First-principles data

RbCl [Cmmm], Ba substituting for Rb, under -1.2% of biaxial strain in the (110) plane, 6.25% Ba | PBEsol (remark: doubtful) | total magnetic moment per cell 0.435 μB | maximum spin magnetic moment on a single atom 0.054 μB